DFT results

pyrochlore LHO by PBEsol, at the ground state's structure => predicted Ce³⁺ 5d level position below the host CBM 0.56 eV
PtAgBi2 [P-3m1] by r2SCAN+rVV10 => shear modulus G 24 GPa, Young's modulus of elasticity 65 GPa
BaMgO2 (130) [Cmcm] by DFT (r2SCAN) => IP 3.57 eV
Y4TeSe3 [P6_3/mmc] by DFT (r2SCAN) => mean atomic volume 25.2 A^3/atom
ScZr3N4 (100) [Pm-3m] by DFT (r2SCAN) (remark: on the ScZrN2 side of (100), O next to Zr, H to N and Zr) => energy barrier for H2O dissociation from the molecularly adsorbed state (r²SCAN) 0.11 eV, H2O dissociation TS energy (r2SCAN) -0.56 eV
HfTi2Mn [Immm] by DFT (r2SCAN) => mean atomic volume 16.4 A^3/atom
BiSb3Te6 [R3m], neutral antimony vacancy defect (Vac_Sb), Sb-rich growth conditions by r2SCAN+rVV10 => E_form 0.84 eV
Sc3N2 [R-3m] by DFT (r2SCAN) => mass per unit volume 3.80 g/cm3, ΔE vs. competing phases 24 meV per atom, energy of cohesion 6.07 eV/atom, density of states at the Fermi energy 0.51 per eV per atom
ScNi6Ge4 [R-3m] by DFT (r2SCAN) => mass per unit volume 8.16 g/cm3, ΔE vs. competing phases 83 meV per atom, energy of cohesion 4.66 eV/atom, density of states at the Fermi energy 0.74 per eV per atom
lead sulphide (PbS) [Cmcm] by r2SCAN+rVV10 => area-normalized exfoliation energy 29.1 meV/Å², exfoliation energy without dispersion correction 12.1 meV/Å²
In15TcSe16S8 [P1] by r2SCAN+rVV10 => mass per unit volume 4.28 g/cm3, ΔE vs. competing phases 148 meV per atom, energy of cohesion 3.41 eV/atom
Zr6Cu16Al7 (111) [Fm-3m] by DFT (r2SCAN) => γ_surf 2.01 J/m^2
ZnGaPS (11-20) [R3m] by band alignment in G0W0 (on r2SCAN's bands) => ionization energy (G0W0) 6.49 eV, G0W0 electron affinity 3.47 eV
ZrSn(BO3)2 [R-3] by hybrid DFT (HSE06) => formation energy per atom -2.52 eV/atom
ZnScGaO4 [R3m] by r2SCAN+rVV10 => shear modulus G 68 GPa, Young's modulus of elasticity 182 GPa
TbCuW2O8 [P-1] by hybrid DFT (HSE06) (remark: 4f levels left out) => calculated minimum vertical gap between the valence and conduction bands 2.78 eV, calculated band gap with SOC 2.67 eV
Zr4Al3 [P6/mmm] by DFT (r2SCAN) => Wulff shape elongation 1, degree of flatness of the equilibrium particle shape 1, Wulff area fraction of the main facet family 25 %, area-averaged γ of the equilibrium crystal shape (ECS) 1.947 J/m^2, formation energy of a 5 nm nanoparticle -0.219 eV/atom, sphericity of the Wulff shape 0.98
hafnium zirconate (HfZrO4) [Cmmm] by DFT (r2SCAN) => ε_s 29.8; vs expt.: Hf0.5Zr0.5O2 (alloy, mixed orthorhombic/tetragonal): static permittivity 36 (298 K, 10 nm ALD film, oxygen-rich (10 s ozone dose), 1 kHz, zero bias, small-signal capacitance)
GaAl3Sb4 [P-43m], (100) surface by RPBE => ΔE_CO* (RPBE) -0.10 eV
Mn3Nb6O11 [P-3m1] by hybrid DFT (HSE06) => calculated energy gap 1.30 eV
α-NbO2 [I41/a], interstitial N by DFT (r2SCAN) (remark: with the framework broken) => binding energy (BE) of one additional N atom -1.85 eV
CrSn7O16 [R-3] by r2SCANh => calculated energy gap 1.54 eV
Ti3Cu4Al2 [P-3m1], spin-paired calculation by DFT (r2SCAN) => mass per unit volume 6.01 g/cm3, energy of cohesion 4.35 eV/atom, density of states at the Fermi energy 0.956 per eV per atom
YZr4N4 (31-2) [C2/m] by r2SCAN+rVV10 => γ_surf 1.73 J/m^2